DFT results

Task: estimate the r²SCAN+rVV10 result for the 197Au Mössbauer effect in Au2RuCl6 [C2/c, No. 15].
Answer: Mössbauer quadrupole splitting of gold -3.12 mm/s, main component Vzz of the EFG tensor at Au -29.1 ×10²¹ V/m² and Au quadrupolar asymmetry parameter ηQ 0.25

Q: What does r²SCAN give for the 197Au Mössbauer effect in Sr2Au2Pb [Cmmm, No. 65]?
A: The Mössbauer quadrupole splitting of gold is 3.23 mm/s, the main component Vzz of the EFG tensor at Au is 30.2 ×10²¹ V/m² and the Au quadrupolar asymmetry parameter ηQ is 0.22.

Q: What does r²SCAN give for the 197Au Mössbauer spectrum of Fe2Pd8Au [Immm]?
A: The Mössbauer quadrupole splitting of gold is 0.16 mm/s, the main component Vzz of the EFG tensor at Au is 1.31 ×10²¹ V/m² and the Au quadrupolar asymmetry parameter ηQ is 0.98.

Q: What does r²SCAN give for the 197Au Mössbauer spectrum of Y3Rh2AuZn3 [P-62m]?
A: The Mössbauer quadrupole splitting of gold is 1.38 mm/s, the main component Vzz of the EFG tensor at Au is 13.0 ×10²¹ V/m² and the Au quadrupolar asymmetry parameter ηQ is 0.00.